GW (G0W0@PBEsol) gives Rb₂PdF₂Br₂ [Pmm2] a theoretical band gap of 3.6 eV.
r2SCAN0 predicts that HfSiGe₂O₈ [Cmmm] has a theoretical band gap of 5.5 eV.
LDA (VWN) gives Ni₂AuSn [Fm3̄m] a D(E) averaged from about 0.2 eV below to about 0.2 eV above E_F of 0.535 states/eV per atom and an average v_F of 6.635 10⁵ m/s.
PET-OMAD-S (machine-learned potential) predicts that La2TaNbSe8 [C2] (on the lattice of Lu2TaNbSe8) has a softest optical mode frequency at q = 0 (negative if unstable) of 21.77 cm-1.
LDA predicts that AlGaSi2O6 [P31m] has a reciprocal of the direction-averaged inverse hole effective mass of 0.695 m₀.
optB88-vdW predicts that Au₃BiSe₄ [I4̄2m] has a D(E) averaged from about 0.4 eV below to about 0.4 eV above E_F of 0.591 states/eV per atom.
PET-OMat-S (machine-learned potential) predicts that TiV₂CN₂ [P3m1] has an E_form of -0.9 eV per atom.
HSE gives ordered Sn₀.₅Ge₀.₅Se₀.₅Te₀.₅ [R3m] (under 1 GPa) a theoretical lowest direct band-gap energy E_dir of 0.607 eV.
HSE06+D3(BJ) gives ordered W₀.₇₅Mo₀.₂₅S₀.₇₅Se₁.₂₅ [P3m1] (under 1.5 GPa) a theoretical lowest direct band-gap energy E_dir of 1.584 eV.
GGA-PBEsol predicts that ordered In₀.₂₅Al₀.₇₅Sb [Pmm2] (ε_[100] = -1.6%, uniaxial) has a softest optical mode frequency at q = 0 (negative if unstable) of 42.05 cm-1.
r²SCAN predicts that ordered Ga₀.₂₅Al₀.₇₅As₀.₂₅Sb₀.₇₅ [R3m] (ε_[11̄00] = -3%, uniaxial) has a lattice parameter a of 4.190 Å, a unit-cell edge length c of 42.09 Å, a crystallographic density D_x of 4.511 g/cm^3, a mean nearest-neighbor separation of 2.564 Å, a shortest Ga–X distance (X in the first shell) of 2.603 Å and a largest Ga–ligand distance in the first coordination shell of 2.643 Å.
PET-MAD-S 1.6 (machine-learned potential) gives Rb₄MgP₂ [R3̄m] an elastic stiffness coefficient c44 of 4.05 GPa, a polycrystalline Poisson's ratio ν (Hill average) of 0.325, a polycrystalline P-wave velocity of 2.986 km s⁻¹, a polycrystalline transverse sound velocity of 1.522 km s⁻¹ and a Debye characteristic temperature from elastic data of 146.9 K.